Simulation summary

[DFT-r2SCAN] UNi2P2 in I4/mmm: total magnetic moment per atom = 0.47 μB/atom
[vdW-DF-cx] CaSnS₃ in No. 221, under 12 GPa: V/N = 21.9 Å^3/atom